First-principles data

cubic Mg2Ge, under an applied pressure of 1 GPa by DFT (PBE) => atomic volume 22 Å3/atom
SiCO4 (space group C2221), -2.4% uniaxial strain along [001] by MACE-MPA-0 (machine-learned potential) => E_strain 1.659 meV atom⁻¹, longitudinal stress in uniaxial tension (+) or compression (−) -2.100 GPa
TaTi3Si4 (space group Pmmm, #47) by DFT (PBEsol) => DOS within ~0.2 eV of EF 0.577 states/eV per atom
AuNiSn2 (space group P-6m2, #187) by DFT (PBE) => ΔHf -0.2 eV/atom
Au3Sn (space group P-6m2, #187) by DFT-LDA => atomic volume 19 Å3/atom
ordered Ga0.6Al0.4Sb (space group R3m, #160) by vdW-DF2 => calculated Eg 0.0 eV [experiment: Ga0.6Al0.4Sb (alloy, F-43m): band gap = 1.16 eV (300 K, cast ingot, p-type 8.6e17 to 2.8e18 cm-3, optical)]
Mo2Ru2CN3 (space group P3m1, #156), under an applied pressure of 12 GPa by DFT (PBE) => calculated Eg 0.0 eV
Cs2YAsSe (space group P-6m2), +2% biaxial strain in the (0001) plane by DFT (PBE) => calculated minimum direct energy gap 0.242 eV